First-principles data

[hybrid DFT (HSE06)] TiAgAl [P6₃/mmc]: ΔEf = -0.1 eV atom⁻¹
[SevenNet-l3i5 (machine-learned potential)] RbMgZnBO3Br2 [R3]: ΔEf = -2.1 eV atom⁻¹
[DFT (PBEsol)] Cu2ZnSiSe4 [I-42m]: ΔEf = -0.4 eV atom⁻¹
[DFT (PBEsol)] SrMnSnSb [Cmcm]: ΔEf = -0.3 eV atom⁻¹
[DFT (PBEsol)] Mg₄IrRhSn₂ [P6̄m2]: ΔEf = -0.4 eV atom⁻¹
[WC] MgY₃N [Pm3̄m]: ΔEf = -0.9 eV atom⁻¹
[hybrid DFT (HSE06)] CaLa₂Ir [R3̄m]: ΔEf = -0.5 eV atom⁻¹
[hybrid DFT (HSE06)] Ag₄InSn₃Sb₄ [Pm]: ΔEf = 0.1 eV atom⁻¹
[hybrid DFT (HSE06)] ordered HfGe₀.₅Si₀.₅O₄ [Cmm2]: ΔEf = -2.9 eV atom⁻¹
[hybrid DFT (HSE06)] Mn₃AgN [P4̄m2]: ΔEf = -0.2 eV atom⁻¹
[DFT (r2SCAN)] ordered CdS₀.₆Te₀.₄ [C2]: ΔEf = -0.7 eV atom⁻¹
[hybrid DFT (HSE06)] ordered MgS₀.₂₅Se₀.₂₅Te₀.₅ [R3m]: ΔEf = -1.2 eV atom⁻¹
[DFT (r2SCAN)] ScSb₃S₆ [R3̄]: ΔEf = -0.7 eV atom⁻¹
[DFT (PBEsol)] Ti₃CO₈ [P1]: ΔEf = -2.5 eV atom⁻¹
[DFT (PBEsol)] MgAgIn [F4̄3m]: ΔEf = -0.1 eV atom⁻¹
[r2SCAN+rVV10] PtNi2Co3 [P4/mmm]: ΔEf = 0.0 eV atom⁻¹
[DFT (r2SCAN)] Ba₃Ca₂Bi₂O₂ [P4̄m2]: ΔEf = -1.8 eV atom⁻¹
[GAM] CdTlPSe [R3m]: ΔEf = -0.1 eV atom⁻¹
[r2SCAN+D3(BJ)] NbReSSe₃ [P3m1]: ΔEf = -0.7 eV atom⁻¹
[hybrid DFT (HSE06)] Co₃PdSi₄ [R3] (remark: doubtful: it includes the strain energy of another functional's geometry): ΔEf = -0.3 eV atom⁻¹
[hybrid DFT (HSE06)] Ti6InSb2 [P-62m] (remark: doubtful: it includes the strain energy of another functional's geometry): ΔEf = -0.4 eV atom⁻¹
[r2SCAN-L] TiVC [Cmmm] (remark: doubtful: it includes the strain energy of another functional's geometry): ΔEf = -0.6 eV atom⁻¹
[hybrid DFT (HSE06)] Sc₂Ni₃Rh₃B₄ [Cmmm]: ΔEf = -0.7 eV atom⁻¹
[rSCAN] NaIrTe₂ [P3̄m1] (remark: doubtful: it includes the strain energy of another functional's geometry): ΔEf = -0.6 eV atom⁻¹